With r2SCAN+rVV10//rev-vdW-DF2, we obtain for CH3C(C)CH2/NiAl(110) with mixed Al/Ni termination (remark: the same calculation in rev-vdW-DF2 missed its lab check) a formation energy (against CH4(g) and H2(g)) of 4.63 eV.
Calculations on a C atom (in CO; bonded to O, and to 3 Ir of the surface) of the adsorbed product of the step CoCp(CO)2 → Co(C5H5)(CO)* + CO* on bare Ir(111) (coverage 0.98 per nm²) with r2SCAN on r2SCAN+rVV10 geometries (remark: the product may have lower forms) yield a Bader charge of C (ground state) of 0.72 e, a Bader charge of C (with the core hole, counting its charge) of -0.01 e and an adsorbate's gain of Bader electrons with the core hole (which overstates the charge transfer) of 1.20.
Calculations on N2H4 on Mo(321) with detailed balance with unit sticking on rev-vdW-DF2 (remark: this method missed its lab check on binding energies) yield a log10 of the desorption rate constant in s⁻¹ (200 °C) of -2.3, a log10 of the desorption rate constant in s⁻¹ (300 °C) of 1.0 and a log10 of the desorption rate constant in s⁻¹ (400 °C) of 3.3.
Calculations on Ni(CH2CHCH2)* → Ni* + CH2CHCH2* on the Ni/Si-terminated NiSi(111) surface with r2SCAN+rVV10//rev-vdW-DF2 (remark: this method puts whole depositions too far uphill) yield a reaction energy (each species adsorbed separately) of -0.73 eV.
Calculations on atomic N adsorbed on α-cristobalite SiO2(101) with 4.9 Si-CH3 per nm² (θ = 0.61 nm⁻²) with r2SCAN+rVV10 (remark: at best metastable, as a reacted form is lower in r2SCAN+rVV10) yield a net Bader charge on the adsorbate of -0.02 e, a vacuum level shift on adsorption of 0.02 eV and a magnitude of the adsorbate's Hirshfeld spin moment of 2.85 μB.
With a collision-limit estimate on r2SCAN-D4//PBE0-D3(BJ), we obtain for the gas-phase reaction AsMe2(SH) → AsMe2 + SH (remark: not checked against measurements) a log10 of an upper bound on the high-pressure rate constant in s⁻¹ (200 °C) of -11.6, a log10 of an upper bound on the high-pressure rate constant in s⁻¹ (300 °C) of -6.5 and a log10 of an upper bound on the high-pressure rate constant in s⁻¹ (400 °C) of -2.9.
Calculations on the formation of Al(N(CH3)2)2Cl* and TiCl3* from Al(N(CH3)2)2* and TiCl4* on the Al termination of Al3Ti(110) with rev-vdW-DF2 (remark: this method missed its lab check) yield an activation barrier from the separately adsorbed reactants of 0.71 eV.
With ωB97X-D3(BJ), we obtain for gaseous W(CO)5(NCMe)⁺ (doublet, cation of: (acetonitrile)pentacarbonyltungsten) a largest C-W-N angle of 180 degrees.
Calculations on the reaction O-H* + Ru(EtCp)2 → O-Ru(EtCp)* + EtCpH (Ru(EtCp)2 = bis(ethylcyclopentadienyl)ruthenium) at a full inhibitor layer of bis(dimethylamino)dimethylsilane (bound by SiMe2(NMe2)2 + H* → SiC4H12N* + C2H7N; 1.7 per nm²) on amorphous HfO2 with 6.7 OH/nm² (surface cell area 1.19 nm², p = 10 Pa) with transition-state theory on ωB97M-V//r2SCAN+rVV10 (remark: not checked against measurements; a surface atom is drawn up, over an unknown barrier; an unconfirmed saddle; one patch of a glass that a learned potential made; with estimated vibrations) yield a Arrhenius activation energy of the reaction from the adsorbed state (250 °C) of 4.21 eV, a log10 of the rate constant of the reaction from the adsorbed state in s⁻¹ (250 °C) of -28.1, a log10 of the reverse rate constant in s⁻¹ (250 °C) of 7.0 and a log10 of the reaction probability per collision (250 °C) of -38.5.
With DFT (PBEsol), we obtain for AgPt5Si (#123) (r2SCAN lattice parameters and atomic positions) a ballistic conductance per area (across the (001) plane) of 0.871 ×10¹⁵ S/m², a ballistic conductance per area (across the (100) plane) of 0.915 ×10¹⁵ S/m², a ballistic conductance per area (across the (110) plane) of 0.894 ×10¹⁵ S/m², a ballistic conductance per area (across the (101) plane) of 0.940 ×10¹⁵ S/m² and a ballistic conductance per area (across the (111) plane) of 0.891 ×10¹⁵ S/m².
With PBEsol on r2SCAN geometries, we obtain for a Ti atom occupying a Si lattice site (Ti_Si) in MoSi2 (#139) (rich conditions defined by equilibrium with the elemental solids or by vacancy formation energies falling to zero, other intermetallic or compound phases disregarded) (remark: not checked against measurements; may not be converged with the cell's size) a solution energy (Mo-rich, Ti from bulk Ti) of 0.22 eV and a solution energy (Si-rich, Ti from bulk Ti) of 1.12 eV.
Calculations on the (111) face of AlCu (#12) (outer planes as cut: Cu2/Al/Al/Cu at depths of 0.0/0.3/0.4/1.1 Å, axes: 12.1 × 4.1 × 6.9 Å) with rev-vdW-DF2 (remark: not checked against measurements) yield a surface energy (at mid-range chemical potentials) of 1.79 J/m², a surface energy (Al-poor limit) of 1.76 J/m² and a surface energy (Al-rich limit) of 1.82 J/m².
Calculations on the gas-phase ion-pair formation e⁻ + Ti(O)H2 → TiH2⁺ (rearranged) + O⁻ + e⁻ with ωB97M-V//ωB97X-D3(BJ) (remark: not checked against measurements; unsure, as CCSD(T) disagrees) yield a thermochemical threshold energy at 0 K of 12.15 eV.
With r2SCAN meta-GGA, we obtain for an O atom (bonded to 1 In and 2 Zn; 3.94 Å from the defect) at interstitial H (charge -1; as a hydroxyl; nearest metals Zn at 2.3 Å, Zn at 2.3 Å, Zn at 2.5 Å, In at 2.7 Å and In at 3.1 Å) in amorphous In-Ga-Zn-O (In:Ga:Zn = 4:2:3) (remark: such values missed their lab check; a learned potential made the glass; it may ionize in a larger cell; metals trap two of the electrons, and in HSE06 such forms are almost never as stable as charge +1) a quadrupole coupling C_Q of ¹⁷O of 4.28 MHz and a field-gradient asymmetry η of 0.68.
With ωB97M-V//ωB97X-D3(BJ), we obtain for gaseous RhF2(NH2) (name: amidodifluororhodium) (remark: not checked against measurements) an anion vertical detachment energy of 3.19 eV.
Calculations on the noncentrosymmetric orthorhombic Pca2₁ polymorph of ZrO2 (polar-phase (111) in-plane lattice, ε∥ = +3%, this phase in its lowest-energy epitaxial orientation) with DFT (PBEsol) (remark: not checked against measurements) yield an energy relative to the polar Pca21 film of 0.0 meV per formula unit.
With optB88-vdW//r2SCAN+rVV10, we obtain for tricarbonyl(trimethylenemethane)ruthenium adsorbed on a full inhibitor layer of bis(dimethylamino)dimethylsilane (bound by SiMe2(NMe2)2 + H* → SiC4H12N* + C2H7N; 3.1 per nm²) on amorphous Ta2O5 with 4.7 OH/nm² (1.27 nm² supercell) (remark: not checked against measurements; one patch of a glass that a learned potential made; the slab has a lower form) a molecular adsorption energy (negative if bound) of -0.58 eV.
Calculations on bis(cyclopentadienyl)dimethylhafnium adsorbed on Mo native oxide, modeled as a-MoO3 with 4.1 OH/nm² (surface cell area 1.46 nm², p = 10 Pa) with transition-state theory on rev-vdW-DF2//r2SCAN+rVV10 (remark: not checked against measurements; one patch of a glass that a learned potential made) yield a log10 of the equilibrium fractional coverage by the intact molecule, ignoring reactions (250 °C) of -7.7.
With RPBE//rev-vdW-DF2, we obtain for the reaction Al(acac)I2* → Al(acac)I* + I* on Al-terminated θ-CuAl2(001) (acac: acetylacetonate) an energy of the transition state relative to the gas-phase reactant of -0.44 eV.
Calculations on an O atom (bonded to 1 In, 1 Ga and 1 Zn; to 1 In, 1 Ga and 2 Zn without the defect; 3.19 Å from the defect) at an O vacancy holding one H (charge +1; as H on metal; the missing O was bonded to 2 In and 2 Zn; nearest metals Zn at 1.7 Å, In at 2.5 Å, In at 2.7 Å, Zn at 2.8 Å and Ga at 3.1 Å) in amorphous In-Ga-Zn-O (In:Ga:Zn = 5:1:3) with r2SCAN meta-GGA (remark: such values missed their lab check; a learned potential made the glass; includes a lasting rearrangement of the glass) yield a quadrupole coupling C_Q of ¹⁷O of 6.20 MHz and a field-gradient asymmetry η of 0.31.
Calculations on one Cl atom replacing one O atom in a-InGaZnO4 at a reduced density of 5.53 g/cm³ (O site with Zn–O bonds of 2.07 and 2.17 Å and In–O bonds of 2.09 and 2.15 Å before substitution) with HSE06 hybrid DFT (remark: a learned potential made the glass; not checked against measurements; one site in one model) yield a reaction energy of filling the O vacancy (negative if favourable) (from ½Cl2, charge 0 when empty and +1 when filled, Fermi level at the conduction band minimum) of -1.49 eV and a reaction energy of filling the O vacancy (negative if favourable) (from ½Cl2, charge +2 when empty and +1 when filled, Fermi level at the conduction band minimum) of -1.78 eV.
Calculations on solid-state BF3 (molecular solid, space group: P-1, formula units per primitive cell: 8) with PBE0-D4//rev-vdW-DF2 (remark: the same calculation in rev-vdW-DF2 missed its lab check on differences between like compounds; melting and decomposition are ignored) yield a log10 of the vapor pressure in Pa (-200 °C) of -5.8, a log10 of the vapor pressure in Pa (-150 °C) of 1.9, a log10 of the vapor pressure in Pa (-100 °C) of 5.0, a log10 of the vapor pressure in Pa (25 °C) of 8.1 and a sublimation temperature at a vapor pressure of 1 Torr of 126 K.
Calculations on the 180° domain wall on the (21-30) plane in wurtzite InN (an IDB* broken by a kink at every 2.5 cells, which steps forward by shifting these kinks along) with r2SCAN+rVV10 (remark: not checked against measurements; one structure has almost no gap) yield a wall energy of 256.7 mJ/m² and a barrier for the whole wall to move one step of 135.2 mJ/m².
With ωB97M-V/C-PCM//B3LYP-D4, we obtain for the aqueous oxidation of the Ge-Si bond of Ge(SiH3)(OH)2-SiH3 (a cluster model of SiGe) by H2O2 (3 further explicit waters, etchant at 1 mol/L, an alternative to the lowest path found, multistep oxidation) (remark: this method missed its lab check; ωB97M-V's barriers for Ge and SiGe are far above those from measured etch rates) a Gibbs energy barrier at 25 °C (largest rise from the reactants or any minimum reached first) of 90.3 kJ/mol.
With ωB97M-V/SMD//B3LYP-D4, we obtain for the aqueous oxidation of the Si-H bond of Si(SiH3)3-H (a cluster model of silicon) by H2O2 with F⁻ (3 further explicit waters, etchant at 1 mol/L, its parts already together, a second alternative to the lowest path found, one-step oxidation) (remark: this method missed its lab check) a Gibbs energy barrier at 25 °C (largest rise from the reactants or any minimum reached first) of 137.1 kJ/mol.
Calculations on AsPt5Zn (#123) (r2SCAN lattice parameters and atomic positions) with r2SCAN + SOC yield a product ρλ of resistivity and mean free path (constant mean free path, along a) of 16.3 ×10⁻¹⁶ Ω m², a product ρλ of resistivity and mean free path (constant mean free path, along c) of 17.9 ×10⁻¹⁶ Ω m² and a product ρλ of resistivity and mean free path (constant mean free path, from the conductivity's mean over directions) of 16.8 ×10⁻¹⁶ Ω m².
With r2SCAN+rVV10//rev-vdW-DF2, we obtain for the *TaH2 + *H → *TaH + *H2 step over N-terminated ε-phase TaN(10-11) (remark: the same calculation in rev-vdW-DF2 missed its lab check; freeing the products takes more than this barrier; an earlier saddle may be higher; a reactant or product has no intact minimum) an activation barrier from the separately adsorbed reactants of 1.67 eV.
Calculations on Ru(CH2CHCHCH2)_ads → Ru_ads + CH2CHCHCH2_ads on ruthenium (10-11) with harmonic transition-state theory on r2SCAN+rVV10//rev-vdW-DF2 (remark: the same calculation in rev-vdW-DF2 missed its lab check on barriers) yield a log10 of the forward rate constant in s⁻¹ (200 °C) of 9.4, a log10 of the forward rate constant in s⁻¹ (300 °C) of 9.9, a log10 of the forward rate constant in s⁻¹ (400 °C) of 10.3 and a log10 of the backward rate constant in s⁻¹ (300 °C, per site at unit coverages) of 8.1.
With scalar-relativistic r2SCAN, we obtain for a neutral B atom interacting with a neutral Ge atom in vacuum (lowest-energy state found, with respect to the isolated atoms) (remark: not checked against measurements) an interaction energy (1.4 Å apart) of 2.194 eV, an interaction energy (1.5 Å apart) of 0.003 eV and an interaction energy (1.6 Å apart) of -1.569 eV.
Calculations on an Y atom occupying a Mg lattice site (Y_Mg) in rutile F2Mg (#136) with DD-RSH-CAM yield a distance from the Y atom to its nearest neighbour, F (charge +1) of 2.13 Å, a displacement of the Y atom from the lattice site (charge +1) of 0.01 Å, a distance from the Y atom to its nearest neighbour, F (charge 0) of 2.16 Å, a displacement of the Y atom from the lattice site (charge 0) of 0.00 Å, a distance from the Y atom to its nearest neighbour, F (charge -1) of 2.15 Å and a displacement of the Y atom from the lattice site (charge -1) of 0.38 Å.
Calculations on the gas-phase reaction cyclo[C(CH2CH3)(SiI3)CHCHCHCH] → cyclo[C(CHCH3)CHCHCHCH] + SiHI3 with rev-vdW-DF2//PBE0-D3(BJ) (remark: the same calculation in ωB97M-V missed its lab check on main-group barriers) yield an activation enthalpy at 298 K (one step) of 253.1 kJ/mol.
Calculations on the reaction C2H6ClOSi* + H* → C2H7ClOSi at a full inhibitor layer of dichlorodimethylsilane (bound by SiMe2Cl2 + H* → SiC2H6Cl* + HCl; 3.6 per nm²) on amorphous Al2O3 with 7.2 OH/nm² (1.11 nm² supercell) with r2SCAN+rVV10 (remark: this method missed its lab check on layers' densities and losses; one patch of a glass that a learned potential made; the slab has a lower form) yield an activation barrier of 0.69 eV, a reaction energy (to the adsorbed products) of 0.63 eV, a reaction energy (to the separated products) of 1.41 eV and a desorption energy of the gaseous product of 0.78 eV.